Simulation summary

[HISS] monoclinic HfO2, point defect Cu_{i}, M_tot = 0 μ_B at q = +3, M_tot = 1 μ_B at q = +2 (remark: this method missed its lab check): trap level Et − Ev (2+/3+) = 0.86 eV, trap depth Ec − Et (2+/3+) = 5.71 eV
[r²SCAN with HSE06 band edges] rhombohedral YOF [R-3m], C on Y's site (remark: a charge may not be stable; the host's gap may be too narrow; this method missed its lab check): trap level Et − Ev (2-/-) = 5.14 eV, trap depth Ec − Et (2-/-) = 1.50 eV
[dielectric-dependent range-separated hybrid r²SCAN] Ir on W's site in free-standing monolayer 2H-WSe2 (remark: such values missed their lab check): trap level Et − Ev (-/0) = 1.67 eV, trap depth Ec − Et (-/0) = 0.91 eV, vacuum-aligned ε(0/-1) = -4.10 eV, trap level Et − Ev (2-/-) = 2.67 eV, trap depth Ec − Et (2-/-) = -0.09 eV, vacuum-aligned ε(-1/-2) = -3.10 eV
[DD-r²SCAN] 4H-CSi, Cl_{C}-O_{i}, most stable geometry for each charge state (remark: not checked against measurements): trap level Et − Ev (0/+) = 2.73 eV, linear pressure coefficient of ε(+1/0) − E_VBM = 2 meV/GPa, linear pressure coefficient of E_CBM − ε(+1/0) = 1 meV/GPa
[r²SCAN with HSE06 band edges] HfZrO4 [P-1], interstitial Ta, an ordered alloy (remark: a lower state may be missing; spin-orbit coupling matters here, and is left out; less sure for a partly filled d or f shell; the host's gap may be too narrow): trap level Et − Ev (2+/3+) = 3.20 eV, trap depth Ec − Et (2+/3+) = 2.18 eV, trap level Et − Ev (+/2+) = 3.92 eV, trap depth Ec − Et (+/2+) = 1.45 eV
[HSE] β-N4Si3 [#176], point defect Os_{Si}, most stable geometry for each charge state (remark: not checked against measurements): trap level Et − Ev (0/+) = 1.52 eV, linear pressure coefficient of ε(+1/0) − E_VBM = 0 meV/GPa, linear pressure coefficient of E_CBM − ε(+1/0) = 13 meV/GPa
[G0W0@r²SCAN + r²SCAN relaxation energies] c-BN, point defect Cl_{i} (remark: a lower state may be missing; the host's gap may be too narrow; not converged with the cell's size; not checked against measurements): trap level Et − Ev (0/+) = 3.95 eV
[DD-r²SCAN] α-quartz O2Si [#154], Ga_{Si}-H_{i}, net magnetization 1 μB (q = -1), 0 μB (q = -2), metastable geometry for q = -1 (remark: one charge is never the lowest (negative U); the pair isn't bound at some charges): trap level Et − Ev (2-/-) = 7.66 eV, trap depth Ec − Et (2-/-) = 2.92 eV